Simulation summary

At the PET-MAD corrected by r²SCAN level, rock-salt sodium fluoride shows a heat of fusion per mass of 779 kJ/kg and a size of the change of volume on melting of 22 %. According to PET-MAD corrected by r²SCAN, Rb2KYF6 (P21/c) has a heat of fusion per mass of 218 kJ/kg.